| crystal | case | functional | remark | result |
|---|---|---|---|---|
| dissociation of adsorbed CH3OH into adsorbed CH3O and H on the Co/Si-terminated CoSi(100) surface | - | harmonic transition-state theory on r2SCAN+rVV10//rev-vdW-DF2 | the same calculation in rev-vdW-DF2 missed its lab check on barriers; the energy of spin polarization is rev-vdW-DF2's; the slab's lower magnetic state isn't used | log10 k_b (s⁻¹ per site, unit coverages) at 300 °C 2.4 |
| surface-bound CH3C(CH2)CH3 on silicon-terminated Mo5Si3(110) | - | r2SCAN+rVV10//rev-vdW-DF2 | the same calculation in rev-vdW-DF2 missed its lab check on binding energies | free energy of adsorption with harmonic vibrational contributions at 200 °C and 10 Pa -0.14 eV; free energy of adsorption with harmonic vibrational contributions at 300 °C and 10 Pa 0.13 eV; free energy of adsorption with harmonic vibrational contributions at 400 °C and 10 Pa 0.40 eV |
| the gas-phase dissociative ionization e⁻ + IrO2H2 → Ir(O)H2⁺ + O + 2 e⁻ | - | CCSD(T)//ωB97X-D3(BJ) | not checked against measurements; a large triples correction | thermodynamic threshold energy at 0 K 13.99 eV |
| amorphous gallium-zinc oxide (1:5 Ga:Zn) | Zn atom (neighbours O at 1.95, 1.98, 2.03 and 2.13 Å; nearest metal Zn at 2.87 Å; 3.05 Å from the defect) at an O vacancy (charge +1; the missing O was bonded to 4 Zn; nearest metals Zn at 1.8 Å, Zn at 2.3 Å, Zn at 2.5 Å, Zn at 2.7 Å and Zn at 3.1 Å) | HSE06 on r2SCAN geometries | a learned potential made the glass; it may ionize in a larger cell; this form is never the stable one in HSE06 | integrated s spin density within the atom's PAW sphere 0.007 electrons; p-orbital spin population in the atom's PAW sphere 0.006 electrons; local d spin magnetization in the PAW sphere 0.004 electrons |